[r2SCAN+rVV10] Ru(0001) with no preadsorbed species, band of the C-C stretch of CH3 bonded to C (2 modes per cell) at the reacting site before the step ZnEt* → Zn* + Et* (earlier: ZnEt2 dissociates at its bond to Et), supercell cross-section 1.0 nm²: average length of the bonds undergoing the stretching vibration = 1.531 Å, longitudinal interatomic force constant (Cartesian IFC) of the bond = 16.8 eV/Å²
[DD-PBE0 on HSE06 geometries] HfZrO4 in Pc, nearest-neighbor F_O–W_Hf pair, polar orthorhombic phase, Hf and Zr in alternate (001) planes, charge +1, spin 1, on the O site with 2 Hf and 1 Zr at a mean 2.11 Å, about C1 symmetry: sum of F atomic spin populations = 0.06 electrons, sum of Hf atomic spin populations = 0.02 electrons, sum of O atomic spin populations = 0.37 electrons, sum of W atomic spin populations = 1.51 electrons, sum of Zr atomic spin populations = 0.04 electrons